DFT results

Calculations on C6 Mn23 (Fm-3m, #225) with PBEsol (remark: doubtful) yield a lattice constant a of 10.24 Å. Experimentally, C6 Mn23 (Fm-3m) has a = 10.61 Å (Cr23C6 type, X-ray diffraction). Calculations on a substitutional Cl impurity at the S site ($\mathrm{Cl_{S}}$) (next to 2 Hf and 1 V) in Hf2 S8 V1 Zr1 (P2/m, #10) (sublattice concentration 1/16) with r²SCAN+D3(BJ) yield a lattice constant a of 6.210 Å, a lattice constant b of 3.585 Å, a lattice constant c of 11.64 Å, a mean distance from the doped site to its 3 nearest neighbours of 2.618 Å and a change in volume per atom of 1.378 %. With r2SCAN, we obtain for Ga4 Sc1 Zr1 (Imm2, #44) a lattice constant a of 4.017 Å, a lattice constant b of 6.615 Å and a lattice constant c of 7.915 Å. Calculations on a substitutional Cd impurity at the Hg site ($\mathrm{Cd_{Hg}}$) in Ge1 Hg1 I6 K2 (R3, #146) (sublattice concentration 1/4) with r2SCAN yield a lattice constant a of 8.323 Å, a lattice constant c of 22.04 Å, a mean distance from the doped site to its 3 nearest neighbours of 2.875 Å and a change in volume per atom of -4.614 %. With PBEsol, we obtain for In5 S1 Se2 Te2 (R3m, #160) a lattice constant a of 4.162 Å, a lattice constant c of 51.69 Å, a density of 6.548 g/cm³, a mean distance to the nearest neighbour of 2.905 Å and a shortest distance between two atoms of 2.786 Å. With r2SCAN, we obtain for Ga2 Mn1 S3 Te1 (P1, #1) a lattice constant a of 5.555 Å, a lattice constant b of 5.758 Å and a lattice constant c of 6.504 Å. Calculations on Pd4 Yb3 (R-3, #148) with PBEsol yield a lattice constant a of 12.89 Å and a lattice constant c of 5.666 Å. Calculations on Bi1 Ni1 Y1 (I-4m2, #119) (with +2% equibiaxial strain applied parallel to (001)) with PBEsol yield a lattice constant a of 4.609 Å and a lattice constant c of 6.335 Å. With r2SCAN, we obtain for a substitutional Al impurity at the Mg site ($\mathrm{Al_{Mg}}$) (9-fold site) in Au1 Ga2 Mg2 (C2/m, #12) (sublattice concentration 1/12) a lattice constant a of 9.792 Å, a lattice constant b of 3.611 Å, a lattice constant c of 11.19 Å, a mean distance from the doped site to its 9 nearest neighbours of 2.927 Å and a change in volume per atom of -0.551 %. Calculations on a substitutional As impurity at the Si site ($\mathrm{As_{Si}}$) (site 1 of 4) in Ge3 Si1 (P3m1, #156) (sublattice concentration 1/12) with r2SCAN yield a lattice constant a of 3.970 Å, a lattice constant c of 25.93 Å, a mean distance from the doped site to its 4 nearest neighbours of 2.488 Å and a change in volume per atom of 0.343 %. With r2SCAN, we obtain for a substitutional As impurity at the Mn site ($\mathrm{As_{Mn}}$) in Co2 Mn1 Sn1 (Fm-3m, #225) (sublattice concentration 1/8) a lattice constant a of 5.970 Å, a mean distance from the doped site to its 8 nearest neighbours of 2.508 Å and a change in volume per atom of 0.982 %. With r2SCAN, we obtain for Ag1 Ru5 Y6 (Immm, #71) a lattice constant a of 4.849 Å, a lattice constant b of 6.885 Å, a lattice constant c of 14.46 Å, a density of 7.887 g/cm³, a mean distance to the nearest neighbour of 2.918 Å and a shortest distance between two atoms of 2.905 Å. Calculations on Cl2 Cs2 F2 Pb1 (I4/mmm, #139) with HSE06 yield a lattice constant a of 4.926 Å, a lattice constant c of 17.68 Å, a density of 4.504 g/cm³, a mean distance to the nearest neighbour of 2.868 Å and a shortest distance between two atoms of 2.463 Å. With r2SCAN, we obtain for a substitutional S impurity at the O site ($\mathrm{S_{O}}$) (3-fold site) in Bi2 Na1 O6 Ru1 (R3, #146) (sublattice concentration 1/18) a lattice constant a of 5.703 Å, a lattice constant c of 14.93 Å, a mean distance from the doped site to its nearest neighbour of 2.296 Å and a change in volume per atom of 3.954 %. With r2SCAN, we obtain for a substitutional Sc impurity at the Ti site ($\mathrm{Sc_{Ti}}$) (site 2 of 2) in C3 Mo1 Ti2 W1 (P1, #1) (sublattice concentration 1/8) a lattice constant a of 3.063 Å, a lattice constant b of 5.298 Å, a lattice constant c of 5.275 Å, a mean distance from the doped site to its 5 nearest neighbours of 2.224 Å and a change in volume per atom of 1.571 %. With rVV10, we obtain for I substituting for Se (site 2 of 4) in In5Ga3Se4S4 (P1) (1 in 8) a lattice constant a of 3.951 Å, a lattice constant b of 6.845 Å, a lattice constant c of 16.86 Å, a mean distance from the doped site to its 3 nearest neighbours of 2.907 Å and a change in volume per atom of 2.228 %. With r2SCAN, we obtain for a substitutional P impurity at the N site ($\mathrm{P_{N}}$) (site 2 of 4) in Al3 Ga1 In2 N6 (R3, #146) (sublattice concentration 1/24) a lattice constant a of 5.691 Å, a lattice constant c of 16.12 Å, a mean distance from the doped site to its 4 nearest neighbours of 2.280 Å and a change in volume per atom of 2.663 %. With r2SCAN, we obtain for a substitutional Cu impurity at the Ge site ($\mathrm{Cu_{Ge}}$) in Ge1 S2 (I-42d, #122) (sublattice concentration 1/10) a lattice constant a of 5.703 Å, a lattice constant c of 8.767 Å, a mean distance from the doped site to its 4 nearest neighbours of 2.210 Å and a change in volume per atom of -1.603 %. Calculations on a substitutional Sc impurity at the Zr site ($\mathrm{Sc_{Zr}}$) in Cu1 Hf4 Zr1 (P4/mmm, #123) (sublattice concentration 1/4) with r2SCAN yield a lattice constant a of 3.148 Å, a lattice constant c of 12.47 Å, a mean distance from the doped site to its 12 nearest neighbours of 3.216 Å and a change in volume per atom of 0.215 %. Calculations on a substitutional Te impurity at the Se site ($\mathrm{Te_{Se}}$) in Mg1 S1 Se2 Zn2 (I-4m2, #119) (sublattice concentration 1/10) with HSE06 yield a lattice constant a of 4.035 Å, a lattice constant c of 17.26 Å, a mean distance from the doped site to its 4 nearest neighbours of 2.665 Å and a change in volume per atom of 1.632 %. Calculations on Ir substituting for Ti in Ti3Se4 (P63/m) (1 in 12) with r2SCAN yield a lattice constant a of 9.880 Å, a lattice constant c of 3.594 Å, a mean distance from the doped site to its 6 nearest neighbours of 2.609 Å and a change in volume per atom of -0.246 %. With r2SCAN, we obtain for a substitutional Zn impurity at the Mg site ($\mathrm{Zn_{Mg}}$) in B2 Ge1 Mg2 Rh5 (P4/mbm, #127) (25% Zn substitution) a lattice constant a of 9.319 Å, a lattice constant c of 2.898 Å, a mean distance from the doped site to its 15 nearest neighbours of 2.804 Å and a change in volume per atom of -0.615 %. Calculations on Au substituting for Pt in Mg2PtPd (Cmmm) (12.5% Au) with r2SCAN yield a lattice constant a of 6.055 Å, a lattice constant b of 6.884 Å, a lattice constant c of 3.004 Å, a mean distance from the doped site to its 12 nearest neighbours of 2.857 Å and a change in volume per atom of 0.773 %. Calculations on a substitutional Ga impurity at the Sn site ($\mathrm{Ga_{Sn}}$) (site 3 of 3) in Fe6 Sc1 Sn6 (P6/mmm, #191) (sublattice concentration 1/18) with PBEsol yield a lattice constant a of 5.261 Å, a lattice constant c of 8.735 Å, a mean distance from the doped site to its 8 nearest neighbours of 2.724 Å and a change in volume per atom of -0.894 %. With HSE06, we obtain for Hg2 S3 Sn4 Te3 (Pm, #6) a lattice constant a of 7.576 Å, a lattice constant b of 4.374 Å, a lattice constant c of 11.04 Å, a density of 6.308 g/cm³, a mean distance to the nearest neighbour of 2.709 Å and a β of the conventional cell of 102.8 °. Calculations on As2 Ge3 P1 (C2/m, #12) with r²SCAN+D3(BJ) yield a lattice constant a of 15.78 Å, a lattice constant b of 3.728 Å, a lattice constant c of 9.504 Å, a density of 4.862 g/cm³, a mean distance to the nearest neighbour of 2.393 Å and a β of the conventional cell of 103.1 °. Calculations on Ra2FeTaO6 (Fm-3m) with r2SCAN (remark: not the ground state) yield a lattice constant a of 8.225 Å. With r2SCAN, we obtain for Al1 Cu1 Ir1 Pt1 (F-43m, #216) a lattice constant a of 5.985 Å. With r2SCAN, we obtain for V4W5 (I4/mmm) a lattice constant a of 9.235 Å, a lattice constant c of 3.091 Å, a density of 14.15 g/cm³, a mean distance to the nearest neighbour of 2.652 Å and a shortest distance between two atoms of 2.650 Å. Calculations on a substitutional Sb impurity at the Zn site ($\mathrm{Sb_{Zn}}$) (site 1 of 4) in Cd2 Se1 Te5 Zn4 (P1, #1) (sublattice concentration 1/8) with r2SCAN yield a lattice constant a of 4.388 Å, a lattice constant b of 7.625 Å, a lattice constant c of 11.85 Å and a change in volume per atom of 2.425 %. With r2SCAN, we obtain for Ag1 In1 Pt6 (P4/mmm, #123) a lattice constant a of 3.999 Å and a lattice constant c of 7.956 Å. With r2SCAN, we obtain for Al2 Ru3 Ti1 (P4/mmm, #123) a lattice constant a of 3.026 Å, a lattice constant c of 8.956 Å, a density of 8.204 g/cm³, a mean distance to the nearest neighbour of 2.604 Å and a shortest distance between two atoms of 2.590 Å.